amorphous phase of InGaZnO4 (3 K/ps quench), O atom (bonded to 2 In, 1 Ga and 1 Zn; to 1 In, 1 Ga and 1 Zn without the defect; 3.04 Å from the defect) at an O vacancy holding one H (charge -1; as H on metal; the missing O was bonded to 2 In and 1 Zn; nearest metals Zn at 1.4 Å, Ga at 1.5 Å, In at 2.4 Å, Zn at 2.9 Å and Zn at 3.5 Å)
functional: LAK on r2SCAN geometries
remark: such values missed their lab check; a learned potential made the glass; metals trap two of the electrons, and in HSE06 such forms are almost never as stable as charge +1; the sign means little, as η is near 1
C_Q (e²qQ/h) of ¹⁷O: -3.21 MHz